DFT results

compound  space group  system  method  result
ordered CuTe0.5Se0.5  P-6m2, No. 187  -1% biaxial strain in the (0001) plane  RPBE+D3  average DOS within approximately ±0.2 eV of the Fermi level 0.593 states/eV per atom; strain-induced change in total energy 0.836 meV atom⁻¹; average in-plane normal stress (+ tensile, − compressive) -0.484 GPa
Ag3Bi2AsS6  P-3m1, No. 164  on the lattice of Ag3Bi2SbS6  GGA-PBE  avg. NN distance rNN 2.794 Å; mean bond length between the As site and its 6 nearest neighbours 2.704 Å